the reaction Ru(C6H6)(chd)(g) + 5 CH3CH(CH3)OH(g) → Ru(s) + 5 CH3C(CH3)O(g) + 6 C2H4(g) (chd: 1,3-cyclohexadiene) was studied in CCSD(T) with measured sublimation enthalpies, where its reaction enthalpy at 298 K equals 3.67 eV. Within ωB97M-V with measured sublimation enthalpies and rev-vdW-DF2's formation energy of the solid, the reaction Ru(acac)2(CO)2(g) + AlCl3(g) + 5/2 H2(g) → RuAl(s) + 2 CH3CCC(CH3)O(g) + 2 CO(g) + 3 HCl(g) + 2 H2O(g) (acac: acetylacetonate) (remark: this method missed its lab check) is found to have a reaction enthalpy at 298 K of 6.39 eV. Within ωB97M-V with measured sublimation enthalpies, the reaction 4/3 AlH3(N(CH3)3)(g) + 2 MoOCl3(g) → Mo(s) + MoO2Cl2(g) + 4/3 AlCl3(g) + 4/3 N(CH3)3(g) + 2 H2(g) (remark: this method missed its lab check) is found to have a reaction enthalpy at 298 K of -4.61 eV. Within ωB97M(2) with measured sublimation enthalpies and rev-vdW-DF2's formation energy of the solid, the reaction 2 NiCp(NO)(g) + 10 Al(CH3)2Cl(g) → Ni2Al3(s) + 2 AlCp(g) + 5 Al(CH3)Cl2(g) + 2 HCN(g) + 2 CO(g) + 5 H2(g) + 11 CH3(g) (remark: the same calculation in ωB97M-V missed its lab check) is found to have a reaction enthalpy at 298 K of 20.47 eV. Within ωB97M(2) with measured sublimation enthalpies and rev-vdW-DF2's formation energy of the solid, the reaction Sc(acac)3(g) + 3 [AlH(CH3)2]2(g) → Al3Sc(s) + 3 Al(acac)(CH3)2(g) + 6 CH4(g) (acac: acetylacetonate) (remark: the same calculation in ωB97M-V missed its lab check) is found to have a reaction enthalpy at 298 K of -3.51 eV. the reaction TiCpCl3(g) + 21/2 SiH2Cl2(g) → TiSi2(s) + CpH(g) + 7 SiHCl3(g) + 3/2 SiCl2(g) + 13/2 H2(g) was studied in ωB97M-V with measured sublimation enthalpies and rev-vdW-DF2's formation energy of the solid (remark: this method missed its lab check), where its reaction enthalpy at 298 K equals 1.44 eV. the reaction 7 AlH3(N(CH3)3)(g) + Ti(CH3)Cl3(g) → Al3Ti(s) + AlH2(CH3)(g) + 3 AlH2Cl(g) + 7 N(CH3)3(g) + 13/2 H2(g) was studied in ωB97M(2) with measured sublimation enthalpies and rev-vdW-DF2's formation energy of the solid (remark: the same calculation in ωB97M-V missed its lab check), where its reaction enthalpy at 298 K equals 2.53 eV. the reaction 2 TaCl5(g) + 13/2 [AlH(CH3)2]2(g) → Ta2Al(s) + 5 Al(CH3)3(g) + 4 Al(CH3)2Cl(g) + 3 Al(CH3)Cl2(g) + 13/2 H2(g) was studied in ωB97M(2) with measured sublimation enthalpies and rev-vdW-DF2's formation energy of the solid (remark: the same calculation in ωB97M-V missed its lab check), where its reaction enthalpy at 298 K equals -0.92 eV. Within ωB97M(2) with measured sublimation enthalpies, the reaction Ir(EtCp)(chd)(g) + 69/2 H2O2(g) → Ir(s) + 13 CO2(g) + 43 H2O(g) (chd: 1,3-cyclohexadiene) (remark: the same calculation in ωB97M-V missed its lab check) is found to have a reaction enthalpy at 298 K of -113.71 eV. Within CCSD(T) with measured sublimation enthalpies, the reaction Ni(dmap)2(g) + H2(g) → Ni(s) + 2 CH3CHCHN(CH3)CH3(g) + 2 H2O(g) (dmap: 1-dimethylamino-2-propoxide) is found to have a reaction enthalpy at 298 K of 0.76 eV. Within ωB97M-V with measured sublimation enthalpies and rev-vdW-DF2's formation energy of the solid, the reaction 1/2 [CoCl2]2(g) + Si3H8(g) → CoSi2(s) + SiCl2(g) + 4 H2(g) (remark: this method missed its lab check) is found to have a reaction enthalpy at 298 K of -2.44 eV. Within ωB97M(2) with measured sublimation enthalpies and rev-vdW-DF2's formation energy of the solid, the reaction Ru(dmbd)(CO)3(g) + 3 [AlH(CH3)2]2(g) → RuAl6(s) + dmbd(g) + 3 CO(g) + 6 CH3(g) + 6 CH4(g) (dmbd: 2,3-dimethylbutadiene) (remark: the same calculation in ωB97M-V missed its lab check) is found to have a reaction enthalpy at 298 K of 9.17 eV. the reaction Cu(P(CH3)3)(acac)(g) + 3/2 [AlI3]2(g) + 7/2 H2(g) → CuAl2(s) + Al(acac)I2(g) + P(CH3)3(g) + 7 HI(g) (acac: acetylacetonate) was studied in ωB97M-V with measured sublimation enthalpies and rev-vdW-DF2's formation energy of the solid (remark: this method missed its lab check), where its reaction enthalpy at 298 K equals 5.07 eV. the net deposition reaction Ni(CO)$_{4}$ (g) + 2⁄3 Si$_{3}$H$_{8}$ (g) -> NiSi$_{2}$ (s) + 4 CO (g) + 8⁄3 H$_{2}$ (g) was studied in ωB97M-V with measured sublimation enthalpies and rev-vdW-DF2's formation energy of the solid (remark: this method missed its lab check), where its reaction enthalpy at 298 K equals -0.81 eV. Within ωB97M(2) with measured sublimation enthalpies and rev-vdW-DF2's formation energy of the solid, the reaction WOF4(g) + 5/2 Si2H6(g) → WSi2(s) + 2 SiF2(g) + SiO(g) + 15/2 H2(g) (remark: the same calculation in ωB97M-V missed its lab check) is found to have a reaction enthalpy at 298 K of -0.96 eV. Within ωB97M-V with measured sublimation enthalpies and rev-vdW-DF2's formation energy of the solid, the reaction Ti(N(CH3)2)4(g) + 1/2 [AlCl3]2(g) + 3/2 H2(g) → TiAl(s) + 2 HN(CH3)2(g) + 2 CH3NCH2(g) + 3 HCl(g) (remark: this method missed its lab check) is found to have a reaction enthalpy at 298 K of 6.18 eV. the overall reaction Pt(PF$_{3}$)$_{4}$ (g) + SiH$_{4}$ (g) → PtSi (s) + 4PF$_{3}$ (g) + 2H$_{2}$ (g) was studied in ωB97M-V with measured sublimation enthalpies and rev-vdW-DF2's formation energy of the solid (remark: this method missed its lab check), where its reaction enthalpy at 298 K equals -0.06 eV. Within ωB97M-V with measured sublimation enthalpies and rev-vdW-DF2's formation energy of the solid, the reaction 3 MoCl5(g) + 6 SiH3CH3(g) → Mo3Si(s) + 5 SiCl3CH3(g) + 17/2 H2(g) + CH4(g) (remark: this method missed its lab check) is found to have a reaction enthalpy at 298 K of -18.33 eV. Within ωB97M(2) with measured sublimation enthalpies and rev-vdW-DF2's formation energy of the solid, the reaction MoO2Cl2(g) + 3 SiH3CH3(g) → MoSi2(s) + SiCl2(g) + 2 CO(g) + 15/2 H2(g) + CH3(g) (remark: the same calculation in ωB97M-V missed its lab check) is found to have a reaction enthalpy at 298 K of 4.10 eV. Within ωB97M-V with measured sublimation enthalpies, the reaction Rh(hfac)(CO)2(g) + 8/7 (CH3)3CNH2(g) → Rh(s) + 45/14 C2H2(g) + 8/7 HCN(g) + 4 CO(g) + 6 HF(g) (hfac: hexafluoroacetylacetonate) (remark: this method missed its lab check) is found to have a reaction enthalpy at 298 K of 9.00 eV. Within ωB97M-V with measured sublimation enthalpies and rev-vdW-DF2's formation energy of the solid, the reaction NbH3Cp2(g) + Si2Cl6(g) + 5/2 H2(g) → NbSi2(s) + 2 CpH(g) + 6 HCl(g) (remark: this method missed its lab check) is found to have a reaction enthalpy at 298 K of 3.50 eV. the reaction TiCl4(g) + 1/2 Si2Cl6(g) + 7/2 H2(g) → TiSi(s) + 7 HCl(g) was studied in ωB97M-V with measured sublimation enthalpies and rev-vdW-DF2's formation energy of the solid (remark: this method missed its lab check), where its reaction enthalpy at 298 K equals 4.28 eV. Within ωB97M(2) with measured sublimation enthalpies and rev-vdW-DF2's formation energy of the solid, the reaction Ru(Me-amd)2(CO)2(g) + 1/2 Si2H6(g) → RuSi(s) + 2 CH3NCCH2(g) + 2 HCN(g) + 2 CO(g) + 9/2 H2(g) (Me-amd: N,N'-dimethylacetamidinate) (remark: the same calculation in ωB97M-V missed its lab check) is found to have a reaction enthalpy at 298 K of 6.05 eV. the reaction 1/2 [Ta(CH3O)5]2(g) + 14 AlH(CH3)2(g) → Al3Ta(s) + 5 Al(CH3O)(CH3)2(g) + 6 Al(CH3)3(g) + 7 H2(g) was studied in ωB97M(2) with measured sublimation enthalpies and rev-vdW-DF2's formation energy of the solid (remark: the same calculation in ωB97M-V missed its lab check), where its reaction enthalpy at 298 K equals -6.66 eV.